Q: What does DFT (r2SCAN) give for non-crystalline Ge$_{30}$S$_{59}$Sb$_{11}$ (remark: a learned potential made the glass)?
A: The static dielectric constant is 11.6.

Q: What does r²SCAN+rVV10 give for non-crystalline Si$_{0.71}$Al$_{0.17}$Sr$_{0.12}$O$_{1.795}$ (remark: a learned potential made the glass)?
A: The density is 2.579 g/cm³, the Young's modulus is 65.3 GPa, the mean coordination of the cations is 4.32, the mean bond length is 1.828 Å and the formation energy is -3.06 eV/atom.

Q: What does DFT (r2SCAN) give for amorphous La46Hf36Si18 oxide (remark: a learned potential made the glass)?
A: The static dielectric constant is 19.1.

Task: estimate the r²SCAN with HSE06's shift result for amorphous Al56Ti29Sc15 oxide (remark: a learned potential made the glass).
Answer: calculated Tauc gap 4.33 eV and refractive index at 633 nm 1.965

Q: What does r²SCAN+rVV10 give for amorphous Si50Se50 (remark: a learned potential made the glass)?
A: The density is 3.229 g/cm³, the Young's modulus is 32.5 GPa, the mean coordination is 3.01, the mean bond length is 2.321 Å and the formation energy is -0.230 eV/atom.

Task: estimate the r²SCAN+rVV10 result for non-crystalline Ge$_{34}$S$_{30}$Sb$_{13}$Te$_{23}$ (remark: a learned potential made the glass).
Answer: density 4.697 g/cm³, Young's modulus 28.0 GPa, mean coordination 2.83, mean bond length 2.547 Å and formation energy -0.0845 eV/atom

Task: estimate the r²SCAN with HSE06's shift result for non-crystalline Ge$_{15}$S$_{85}$ (remark: a learned potential made the glass).
Answer: refractive index at 1550 nm 2.059

Task: estimate the r²SCAN+rVV10 result for amorphous Al68Hf32 oxide (remark: a learned potential made the glass).
Answer: density 5.655 g/cm³, Young's modulus 158 GPa, mean coordination of the cations 5.18, mean bond length 1.925 Å and formation energy -3.39 eV/atom